[DFT (PBE)] GaAlFe₄O₈ (space group #216): density of states within about 0.4 eV of the Fermi level = 0.380 states/eV per atom, spin polarisation near the Fermi level = -88.93 %, largest spin moment on one atom = 3.976 μB
[DFT (r2SCAN)] Hf3Ge2 (space group P4/mbm), Mo substituting for Hf (6-fold site), 1 in 18: density of states within about 0.4 eV of the Fermi level = 0.531 states/eV per atom
[DFT (PBEsol)] α-Ta₅Si₃ (space group #140): density of states within about 0.4 eV of the Fermi level = 0.374 states/eV per atom
[DFT (PBE)] HfSeTe (space group #156), neutral O interstitial (Oᵢ), periodic cell with 27 atoms: density of states within about 0.4 eV of the Fermi level = 0.174 states/eV per atom